| Compound | Symmetry | Method | Bulk over shear modulus | Longitudinal sound speed [km/s] | Transverse sound speed [km/s] | Mean sound speed [km/s] | Debye temperature [K] | Minimum lattice thermal conductivity [W/(m K)] |
|---|---|---|---|---|---|---|---|---|
| orthorhombic ruthenium diselenide | #58 | r²SCAN | 1.55 | 5.80 | 3.42 | 3.79 | 427 | 1.0 |